First-principles data

compound & space group & functional & remark & net spin moment [μB per atom] \\
\hline
LiZnGaGeP2S2 & P2 & DFT-HSE06 & - & 0.00 \\
Cd1 Cu2 S4 Si1 & #121 & DFT-HSE06 & - & 0.00 \\
Ba1 La2 O5 Pt1 & #127 & DFT-r2SCAN & - & 0.00 \\
LiBi3 & P4/mmm & r2SCAN+rVV10 & - & 0.00 \\
La2 Lu1 N7 Th4 & #1 & DFT-r2SCAN & - & 0.00 \\
Sn3GeSe8 & P-3m1 & r2SCAN+rVV10 & - & 0.00 \\
Lu2 O5 Ti1 & #63 & DFT-r2SCAN & - & 0.00 \\
Al1 O6 Ta1 Ti1 & #7 & BEEF-vdW & - & 0.00 \\
C2 Ta2 Zr1 & #71 & DFT-r2SCAN & - & 0.00 \\
B2 Se4 Zn1 & #82 & DFT-r2SCAN & - & 0.00 \\
Cu2 Lu5 Ni4 Pb2 Pt4 Sb8 Y5 & #82 & DFT-r2SCAN & - & 0.00 \\
In1 Pt2 Se3 & #164 & r2SCAN+rVV10 & - & 0.00 \\
Ba4 C1 F22 N2 Ti4 & #2 & r2SCANh & - & 0.00 \\
Bi1 Mn1 Ni1 O6 Tl1 & #7 & DFT-r2SCAN & - & 0.50 \\
In2 K1 Mg2 Na1 Pb2 Se8 & #12 & DFT-r2SCAN & - & 0.00 \\
Al2 Sb4 Sn1 Zn1 & #121 & DFT-r2SCAN & - & 0.00 \\
Ag2 Cu1 Ta1 Te4 & #111 & DFT-r2SCAN & - & 0.00 \\
15R-ZnS & - & DFT-r2SCAN & - & 0.00 \\
Ba1 Cl6 Zr1 & #148 & r2SCAN+rVV10 & - & 0.00 \\
As1 Lu3 S1 Se1 & #44 & r2SCAN+rVV10 & - & 0.00 \\
Ge2Se3 & P-3m1 & vdW-DF-cx & - & 0.00 \\
S1 Sc1 & #194 & DFT-r2SCAN & - & 0.00 \\
Cs2 Se4 Si1 Sr1 & #14 & DFT-r2SCAN & - & 0.00 \\
CrMnSi4 & P6222 & DFT-r2SCAN & - & 0.00 \\
Sr4Ga4Al3Ge16 & P-43n & DFT-r2SCAN & - & 0.00 \\
Lu3 O6 Sm1 & #206 & DFT-r2SCAN & 4f moments left out & 0.00 \\
Ag3 Ge3 P6 Sn2 & #217 & r2SCAN+rVV10 & - & 0.00 \\
S3 Si2 & #148 & r2SCAN+rVV10 & - & 0.00 \\
As6 Pd20 Pm3 & #225 & DFT-r2SCAN & 4f moments left out & 0.00 \\
Be2 Ca1 Pt2 & #139 & DFT (LDA) & - & 0.00 \\
O6 Pt1 Sr1 Te1 & #149 & DFT-r2SCAN & - & 0.00 \\
Ag1 Ir3 Rh2 Sb4 Se8 & #147 & r2SCAN+rVV10 & - & 0.00 \\